Simulation summary

Formula  Space group  Theory  Result
Ag2 Br8 Cs1 Nb1  P-1  r2SCAN+rVV10  conduction-band density-of-states effective mass 1.3 m₀; 300 K effective density of conduction-band states NC 3.8e+19 per cm³; energy separation between the two lowest conduction bands 0.23 eV; hole effective mass mp* 1.0 m₀; mdh* 1.8 m₀; hole effective density of states (Nv) at room temperature 6.1e+19 per cm³
Ag2 Ca1 F8  I422  r2SCAN  conduction-band density-of-states effective mass 5.8 m₀; 300 K effective density of conduction-band states NC 3.5e+20 per cm³; energy separation between the two lowest conduction bands 0.06 eV; hole effective mass mp* 3.4 m₀; mdh* 3.8 m₀; hole effective density of states (Nv) at room temperature 1.8e+20 per cm³
K2TaCl6  Fm-3m  r2SCAN+rVV10  conduction-band density-of-states effective mass 1.8 m₀; 300 K effective density of conduction-band states NC 6.2e+19 per cm³; energy separation to the next conduction band of the same spin 0.00 eV; separation between the spin-up and spin-down conduction band minima 0.41 eV; hole effective mass mp* 3.7 m₀; mdh* 6.4 m₀
S6 Tl2 U1 V2  C2/m  r2SCAN  conduction-band density-of-states effective mass 2.7 m₀; 300 K effective density of conduction-band states NC 1.1e+20 per cm³; energy separation to the next conduction band of the same spin 0.35 eV; separation between the spin-up and spin-down conduction band minima 0.80 eV; hole effective mass mp* 1.3 m₀; mdh* 1.5 m₀
Br2 Cl4 Cs2 Pt1  I4/mmm  r2SCAN+rVV10  conduction-band density-of-states effective mass 0.72 m₀; 300 K effective density of conduction-band states NC 1.5e+19 per cm³; energy separation between the two lowest conduction bands 0.80 eV; hole effective mass mp* 3.1 m₀; mdh* 7.3 m₀; hole effective density of states (Nv) at room temperature 5e+20 per cm³
O4 Sc1 U1  P2_1/c  r2SCAN+U  conduction-band density-of-states effective mass 2.9 m₀; 300 K effective density of conduction-band states NC 1.2e+20 per cm³; energy separation to the next conduction band of the same spin 0.00 eV; mdh* 38 m₀; hole effective density of states (Nv) at room temperature 5.8e+21 per cm³; energy separation to the next valence band of the same spin 0.00 eV
C10H9NO3S  P-1  r2SCAN+rVV10  conduction-band density-of-states effective mass 8.3 m₀; 300 K effective density of conduction-band states NC 6e+20 per cm³; energy separation between the two lowest conduction bands 0.10 eV; hole effective mass mp* 5.5 m₀; mdh* 8.5 m₀; hole effective density of states (Nv) at room temperature 6.2e+20 per cm³
Cs2 O12 Pt1 U3  R-3m  r2SCAN  conduction-band density-of-states effective mass 12 m₀; 300 K effective density of conduction-band states NC 1.1e+21 per cm³; energy separation between the two lowest conduction bands 0.00 eV; hole effective mass mp* 1.6 m₀; mdh* 1.7 m₀; hole effective density of states (Nv) at room temperature 5.6e+19 per cm³
RbMn3O6  C2/m  r2SCAN+U  conduction-band density-of-states effective mass 4.3 m₀; 300 K effective density of conduction-band states NC 2.3e+20 per cm³; energy separation to the next conduction band of the same spin 0.16 eV; hole effective mass mp* 26 m₀; mdh* 24 m₀; hole effective density of states (Nv) at room temperature 3e+21 per cm³
Br2 Cl1 Ge1 Rb1  P4/mmm  r2SCAN+rVV10  conduction-band density-of-states effective mass 0.57 m₀; 300 K effective density of conduction-band states NC 1.1e+19 per cm³; energy separation between the two lowest conduction bands 0.00 eV; hole effective mass mp* 0.054 m₀; mdh* 0.050 m₀; hole effective density of states (Nv) at room temperature 2.8e+17 per cm³
C24H26Cr  P-1  r2SCAN+rVV10  conduction-band density-of-states effective mass 11 m₀; 300 K effective density of conduction-band states NC 8.8e+20 per cm³; energy separation to the next conduction band of the same spin 0.37 eV; hole effective mass mp* 18 m₀; mdh* 11 m₀; hole effective density of states (Nv) at room temperature 9.3e+20 per cm³
Li2 Mo1 O6 Pa1  P-1  r2SCAN  conduction-band density-of-states effective mass 6.6 m₀; 300 K effective density of conduction-band states NC 4.2e+20 per cm³; energy separation to the next conduction band of the same spin 0.00 eV; separation between the spin-up and spin-down conduction band minima 0.34 eV; hole effective mass mp* 3.1 m₀; mdh* 3.3 m₀
I5 In1 Rb4  I4  r2SCAN+rVV10  conduction-band density-of-states effective mass 4.7 m₀; 300 K effective density of conduction-band states NC 2.6e+20 per cm³; energy separation between the two lowest conduction bands 0.47 eV; hole effective mass mp* 1.1 m₀; mdh* 4.0 m₀; hole effective density of states (Nv) at room temperature 2e+20 per cm³
Co2 O8 P2 Sr1  P-1  r2SCAN+U  conduction-band density-of-states effective mass 20 m₀; 300 K effective density of conduction-band states NC 2.3e+21 per cm³; energy separation to the next conduction band of the same spin 0.06 eV; separation between the spin-up and spin-down conduction band minima 0.37 eV; mdh* 16 m₀; hole effective density of states (Nv) at room temperature 1.6e+21 per cm³
ScGaO3  C2/c  r2SCAN  conduction-band density-of-states effective mass 0.54 m₀; 300 K effective density of conduction-band states NC 1e+19 per cm³; energy separation between the two lowest conduction bands 0.74 eV; hole effective mass mp* 2.4 m₀; mdh* 2.9 m₀; hole effective density of states (Nv) at room temperature 1.3e+20 per cm³
C2H5N3S2  P2_1  r2SCAN+rVV10  conduction-band density-of-states effective mass 7.2 m₀; 300 K effective density of conduction-band states NC 4.8e+20 per cm³; energy separation between the two lowest conduction bands 0.00 eV; hole effective mass mp* 5.4 m₀; mdh* 5.9 m₀; hole effective density of states (Nv) at room temperature 3.6e+20 per cm³